[DFT-r2SCAN] indium arsenide (No. 216), uniaxial tension along [100] superimposed on a constant hydrostatic pressure of 4 GPa, other stress components relaxed, stress and strain relative to the hydrostatic state (remark: past the first instability in r2SCAN): tensile Cauchy stress σ at a strain of 22.5% = 14.9 GPa, tensile Cauchy stress σ at a strain of 25% = 16.1 GPa, tensile Cauchy stress σ at a strain of 27.5% = 16.8 GPa, tensile Cauchy stress σ at a strain of 30% = 17.2 GPa, tensile Cauchy stress σ at a strain of 32.5% = 17.0 GPa, tensile Cauchy stress σ at a strain of 35% = 15.8 GPa
[RPBE] molybdenum (No. 229), ordered alloy with zinc at a site fraction x = 1/16 on the molybdenum sublattice, neutral Mo15Zn supercell, space group Pm-3m, uniaxial tension along [100], transverse stresses relaxed: tensile Cauchy stress σ at a strain of 1% = 2.95 GPa, tensile Cauchy stress σ at a strain of 2.5% = 7.05 GPa, tensile Cauchy stress σ at a strain of 5% = 13.0 GPa, tensile Cauchy stress σ at a strain of 7.5% = 17.7 GPa, tensile Cauchy stress σ at a strain of 10% = 20.9 GPa, tensile Cauchy stress σ at a strain of 11.2% = 21.8 GPa
[rev-vdW-DF2] the reaction SiH3N(CH3)2* → SiH2N(CH3)2* + H* on Si-terminated Mo3Si(110) precovered with 8.9 Cl per nm², 1.35 nm² cell (remark: this method missed its lab check on clean surfaces' barriers; the layer rearranges into a higher form than its reference, and a lower one may exist; it binds differently on the clean surface): transition-state destabilization relative to the clean surface, both energies referenced to the gas (positive = less stable) = 3.31 eV
[harmonic transition-state theory on RPBE//rev-vdW-DF2] elementary step CH2OH* + * → HCHO* + H* on Ni2Al3(10-11) with Al termination: log10 of the forward rate constant in s⁻¹ at 200 °C = 7.9, log10 of the forward rate constant in s⁻¹ at 300 °C = 8.7, log10 of the forward rate constant in s⁻¹ at 400 °C = 9.4, base-10 logarithm of the per-site reverse rate constant in s⁻¹ at 300 °C and unit coverages = 0.8
[HSE06 on r2SCAN+rVV10 geometries] P21/c HfO2 with 6.25% of the cations replaced by Ho, charge-balanced by O vacancies at 1.56% site concentration, σ = 0, single SQS configuration, Hf30Ho2O63 (remark: not checked against measurements; 4f levels left out): theoretical energy band gap (counting any defect levels) = 5.36 eV
[r2SCAN+rVV10] BiSbTe3 (No. 10), Ga-on-Bi substitution (Ga_{Bi}), alloy with an ordered atomic arrangement: Q_Bader(Ga), q = 0 = 0.67 e, Q_Bader(Ga), q = -1 = 0.53 e, Q_Bader(Ga), q = -2 = 0.39 e
[r2SCAN-D4/SMD//B3LYP-D4] aqueous oxidation of the Si-Si bond of SiH(OSiH3)2-SiH3 (a cluster model of silicon's native oxide) by H2SO5, microsolvated with 3 more H2O, 1 mol/L etchant, pre-formed etchant complex, alternative route, oxidation in several steps (remark: this method missed its lab check): ΔG‡ at 25 °C (maximum rise in G from the reactants or any prior minimum) = 80.9 kJ/mol
[HSE06 on r2SCAN+rVV10 geometries] polar orthorhombic Hf0.5Zr0.5O2 (space group 29) with cation-site Er at 6.25% and compensating O vacancies on 1.56% of the O sublattice, in-plane cell vectors of the polar phase's (001) plane scaled by +2% biaxial strain, own orientation of lowest energy, one special quasi-random Hf15Zr15Er2O63 cell (remark: not checked against measurements): relative energy with respect to the ferroelectric Pca2_1 film = -13.4 meV per formula unit
[HSE06 ΔSCF on r2SCAN+rVV10 geometries] hydroxylated monoclinic HfO2(-111) surface (2.3 terminal OH/nm², 2.3 bridging OH/nm²), N atom (in C9H17HfN2O3; bonded to 2 C and Hf, and to Hf of the surface; one of 2 alike) of the adsorbed product of the step O-Hf(C5H5)(NMe2)2* + O3 → O-Hf(NMe2)2(C5H5O3)* (earlier: HfCp(NMe2)3 binds at O-H and loses NMe2 as HNMe2), at a coverage of 0.76/nm² (remark: not checked against measurements; the product may have lower forms): N 1s core-level shift (CLS) vs. N bonded to 2 C and Hf in gas-phase CpHf(NMe2)3, averaged over 3 such atoms = 0.29 eV
[DFT (LDA)] Zn/Ge co-substituted wurtzite AlN with cation-site fractions of 8.33% Zn and 8.33% Ge, zero stress, single Al40Zn4Ge4N48 SQS, homogeneous polarization switching via the nonpolar h-BN-like phase (remark: the same calculation in r2SCAN+rVV10 missed its lab check; real films switch at far lower fields): intrinsic coercive field from the maximum slope of the switching path, forward = 30.0 MV/cm, intrinsic coercive field for backward switching, from the steepest slope of the energy path = 30.5 MV/cm
[LAK on r2SCAN geometries] amorphous oxide with a metal composition of In:Ga:Zn = 10:1:1, In atom (bonded to 5 O; 3.19 Å from the defect) at an O vacancy holding one H (charge +1; as H on metal; the missing O was bonded to 2 In and 1 Ga; nearest metals In at 1.8 Å, In at 2.2 Å, Ga at 2.8 Å, In at 3.2 Å and In at 3.6 Å) (remark: such values missed their lab check, which had only other elements; a learned potential made the glass): nuclear quadrupole interaction constant C_Q(¹¹⁵In) = -290 MHz
[B3LYP-D4/C-PCM] TS3 for Si–Ge bond cleavage in Si(GeH3)(SiH3)(OH)-GeH3 (SiGe cluster model) by aqueous HF2⁻, 3 further explicit waters, etchant at 1 mol/L, associative path; at this point: H transfer: Si–Ge distance to the leaving group = 4.212 Å, imaginary-mode frequency νi (magnitude) = 781 cm^-1
[optB88-vdW//rev-vdW-DF2] reaction Co(iPr-amd)2* → Co(CH3CH(CH2)NC(CH3)NCH(CH3)CH3)(iPr-amd)* + H* on Co/Si-terminated CoSi(100) precovered with 0.6 iPr-amd per nm², 1.56 nm² cell, iPr-amd: N,N'-diisopropylacetamidinate (remark: the same calculation in rev-vdW-DF2 missed its lab check on clean surfaces' barriers; the barrier may be far too high, as the path may not begin at the reactant's lowest pose): ETS − E(gas-phase reactant) = -1.67 eV
[r2SCAN+rVV10] amorphous Ta2O5 with 4.7 OH per nm², reaction O-H* + O-Hf(C5H5)(NMe2)2* → (O)2Hf(C5H5)(NMe2)* + HNMe2 (later ligand exchange; following O-H* + HfCp(NMe2)3 → O-Hf(C5H5)(NMe2)2* + HNMe2; the grafted Hf is bonded to one O of the surface), 1.27 nm² cell (remark: this method missed its lab check on barriers; a lower path may exist; one patch of a glass that a learned potential made; the starting surface has a lower form): energy barrier = 0.08 eV, activation barrier for the reverse reaction, starting from the adsorbed products = 0.85 eV, maximum rise in energy from any state to a later one on the full reaction and desorption profile = 1.10 eV
[PBEsol on rescaled r2SCAN geometries] Re (P63/mmc), free-standing 1.19 nm thick (10-10) film, 10 atomic layers, both faces Re-terminated and cut 0.80 Å above the next layer (remark: this method missed its lab check on elements' work functions): work function = 4.80 eV
[PBEsol on HSE06 geometries] 4H-silicon carbide, complex of a vanadium-on-Si substitution and a Mg-on-Si substitution, 4H polytype, charge +1, spin 1, on the hexagonal site of Si and the quasi-cubic site of Si, about Cs symmetry, nucleus: Si with 4 C at 1.84 to 1.88 Å, 1.84 Å from the atom with the most spin, mean of 2 alike: Voronoi atomic spin population ρ = 0.006 electrons
[transition-state theory on HSE06-D3(BJ)//r2SCAN+rVV10 with a ωB97M-V cluster correction] fluorine-terminated silicon (110) with one Si-F bond per top-layer atom, etch step (*Si)(*SiF)2SiF + HCl(g) → (*Si)(*SiF)SiClF + *SiHF (HCl breaking the Si-Si chain bond), cell area 1.25 nm² (remark: r2SCAN+rVV10 missed its lab check on barriers): log10(r/s⁻¹) for barrier crossing per vacant site from the gas at 1 Torr and 25 °C = -30.6, log10(r/s⁻¹) for barrier crossing per vacant site from the gas at 1 Torr and 250 °C = -16.3, log10(r/s⁻¹) for barrier crossing per vacant site from the gas at 1 Torr and 600 °C = -8.5, log10 of the rate constant in s⁻¹ for reaction from the adsorbed state at 25 °C = -24.2, log10 of the rate constant in s⁻¹ for reaction from the adsorbed state at 250 °C = -8.8
[r2SCAN+rVV10//rev-vdW-DF2] SiH2Cl2* → SiH2Cl* + Cl* on tetragonal WSi2(112), Si-terminated, 4.8 CH3 nm⁻² precoverage, supercell area of 1.24 nm² (remark: the same calculation in rev-vdW-DF2 missed its lab check on clean surfaces' barriers; the surface itself rearranges; the layer rearranges into a higher form than its reference, and a lower one may exist; the barrier may be too high, as the path starts above the reactants' lowest state): reverse barrier referenced to the products adsorbed separately = 1.33 eV
[optB88-vdW on rev-vdW-DF2 geometries] clean Rh(111), ordered monolayer of the phosphonic acid C12H27O3P (R-PO(OH)2 → RPO3* + H2, R = dodecyl) (remark: this kind of calculation missed its lab check): coverage Γ of lowest E per molecule (tested at 3.22, 4.02 and 4.6) = 4.02 molecules/nm²
[rev-vdW-DF2 + harmonic transition-state theory] F diffusion into the Co/Si-terminated CoSi2(110) surface, 1.2 fluorine atoms nm⁻², surface to subsurface (depth ≤ 2.15 Å), most stable site in each region (remark: not checked against measurements): common logarithm of the first-order rate constant (s⁻¹) at 200 °C = -32.7, common logarithm of the first-order rate constant (s⁻¹) at 300 °C = -24.8, common logarithm of the first-order rate constant (s⁻¹) at 400 °C = -19.3
[DFT-HSE06] wurtzite gallium nitride (No. 186), Zn-Cd pair (Zn_{Ga}–Cd_{Ga}), charge -1, spin 1/2, about C1 symmetry, nucleus: N with 2 Ga at 1.91 to 1.92 Å, 1 Zn at 2.01 Å and 1 Cd at 2.22 Å, with the most spin: PAW-sphere p spin population of the atom = 0.402 electrons
[DFT-r2SCAN] Hf (P63/mmc), Cl migration by the interstitial mechanism, at the highest saddle for diffusion within the (001) plane, Cl next to 6 Hf, host Hf displaced off the lattice sites: energy ħω of the lower of the two Cl modes transverse to the diffusion path (frozen lattice) = 24 meV, vibrational quantum of Cl for the higher of two modes orthogonal to the reaction coordinate (rigid host) = 55 meV
[r2SCAN molecular dynamics] IGZO, oxygen recoil atom, layered, Ga/Zn-ordered structure, axes b < a < c, bonded to 3 In and 1 Zn, 182-atom cell at 0 K, kicked along [0.04 1 0.49], 31° from pointing at a bonded neighbour, on a line that passes 1.1 Å from the O atom 2.6 Å ahead, one trajectory after a recoil of 20.6 eV (remark: may be off, as a trajectory didn't conserve energy well): excess potential energy over the defect-free crystal at t = 28.57 fs = 9.98 eV, excess potential energy over the defect-free crystal at t = 42.39 fs = 13.62 eV, excess potential energy over the defect-free crystal at t = 64.94 fs = 14.96 eV, excess potential energy over the defect-free crystal at t = 94.82 fs = 15.61 eV, excess potential energy over the defect-free crystal at t = 139.4 fs = 13.78 eV, excess potential energy over the defect-free crystal at t = 210.13 fs = 12.48 eV
[harmonic transition-state theory on RPBE//rev-vdW-DF2] W(C6H6)* → W* + C6H6* on the W(110) surface (remark: an adsorbate's ring lies on the surface, and has nearly left its metal): log10 of the forward rate constant in s⁻¹ at 200 °C = 8.7, log10 of the forward rate constant in s⁻¹ at 300 °C = 9.5, log10 of the forward rate constant in s⁻¹ at 400 °C = 10.0
[DFT-HSE06] corundum (alumina), Zr-Ca pair (Zr_{Al}–Ca_{Al}), charge state +1, total spin 1/2, approximate point group C1: total spin population on the Al atoms = -0.02 electrons, total spin population on the Ca atoms = 0.02 electrons, total spin population on the O atoms = 1.00 electrons, total spin population on the Zr atoms = 0.00 electrons
[r2SCAN+rVV10] one Se atom on free-standing graphene bearing a 21.8° tilt boundary built from pentagons and heptagons (remark: r2SCAN+rVV10 missed the one such barrier measured; bonds of the sheet break open; the atom probably desorbs more easily than it passes): penetration barrier through the sheet from the landing site = 6.96 eV
[BEEF-vdW on rescaled rev-vdW-DF2 geometries] single zirconium atom substituted into the palladium lattice 1.9 Å beneath the (100) face (remark: the same calculation in rev-vdW-DF2 missed its lab check on pure metals): substitution energy of Zr for Pd relative to bulk Zr and bulk Pd = -4.10 eV, segregation energy relative to the equivalent site 3.9 Å below the surface (negative if this site is favored) = -0.22 eV
[transition-state theory on r2SCAN+rVV10] Si0.5Ge0.5(100)-2×1 capped with one F per dimer atom, etch step F2(g) → F (on a further Ge) + F (on its neighbour Ge and a further Ge), with the surface's Ge-Ge parted (the first reaction of F2 near the Si-Ge back bond of (*Ge)2SiF2; once the site has reacted with 1 F2), near the site: one Ge atom starts bonded to Si at 2.37, Ge at 2.43, Ge at 2.44, Ge at 2.44 Å, 1.22 nm² cell (remark: this method missed its lab check on barriers; another bond may react more easily; one random arrangement of the alloy): log10(rate/s⁻¹) per free site, from the gas at 1 Torr and 250 °C = 4.8, log10(rate/s⁻¹) per free site, from the gas at 1 Torr and 600 °C = 4.4
[DFT-HSE06] near-interface In vacancy at Al2O3 on In-terminated InP(001), InP side of interface 1 (upper cation-terminated (001) face, against Al2O3), 1.2 Å deep, coordinated by 2 O + 2 P (remark: one site in one model; a metastable level; the defect moves or rebonds away from this site; includes a wider rearrangement of the stack; not converged with the cell's size; a charge may be bound only by the small cell; this method missed its lab check): (+2/+1) charge transition level above the VBM of InP = 0.21 eV, CTL (+2/+1) depth below the InP CBM = 1.11 eV, (+2/+1) charge transition level above the a-Al2O3 VBM = 1.94 eV, conduction band minimum of amorphous Al2O3 minus the (+2/+1) charge transition level = 3.50 eV
[transition-state theory on RPBE//r2SCAN+rVV10] silanol-terminated SiO2(101) in the α-cristobalite structure, αOH = 4.9 OH/nm² (single silanols only), reaction O-Cu(hfac)* + H2O → O-Cu(OH)* + Hhfac (co-reactant's ligand exchange; following O-H* + Cu(hfac)2 → O-Cu(hfac)* + Hhfac; the grafted Cu is bonded to one O of the surface), 1.63 nm² supercell (remark: r2SCAN+rVV10 missed its lab check on barriers; a higher saddle may lie on the way): log10(rate/s⁻¹) per free site from the gas at 1 Torr, 100 °C = -9.6, log10(rate/s⁻¹) per free site from the gas at 1 Torr, 200 °C = -7.2, log10(rate/s⁻¹) per free site from the gas at 1 Torr, 300 °C = -5.6, log10(rate/s⁻¹) per free site from the gas at 1 Torr, 400 °C = -4.5, log10 of the rate constant in s⁻¹ from the adsorbed state at 100 °C = -2.9, log10 of the rate constant in s⁻¹ from the adsorbed state at 200 °C = 0.4
[DFT-r2SCAN] amorphous In-Ga-Zn oxide (In:Ga:Zn = 1:4:1), Ga atom (bonded to 4 O; 3.66 Å from the defect) at an O vacancy (charge 0; the missing O was bonded to 2 Ga and 1 Zn; nearest metals Ga at 1.6 Å, Zn at 1.7 Å, Ga at 2.2 Å, Ga at 2.6 Å and In at 3.3 Å) (remark: not checked against measurements; a learned potential made the glass; with the core hole its sign may differ): initial-state Ga 1s core-level binding energy shift relative to the Ga average in the defect-free film = 0.14 eV, Ga 1s BE shift (initial state only, same atom, defective minus pristine) = 0.24 eV
[ωB97M-V/C-PCM//B3LYP-D4 with no outer waters and a literature proton hydration energy] [BaF(H2O)7]⁺(aq) ⇌ [BaF(OH)(H2O)4](aq) + 2 H2O + H⁺(aq) (remark: the same calculation in ωB97M-V/SMD missed its lab check): acidity constant pK_a at 25 °C = 17.1